Simulation summary

LaLuRh5B4 in Fmm2 by HSE => calculated band gap 0.00 eV
(010) orthorhombic TaNb₂Mo₃ surface in #38, 4.8 Å slab by HSEsol => calculated band gap 0.00 eV